Simulation summary

Task: estimate the r²SCAN result for BaZnSn (No. 194).
Answer: pressure coefficient of the highest-frequency mode 6.6 cm-1/GPa, γi of the highest-frequency mode 1.48, smallest Gruneisen parameter of phonon modes at 50 cm-1 and above -0.1 and bulk modulus (K) 39 GPa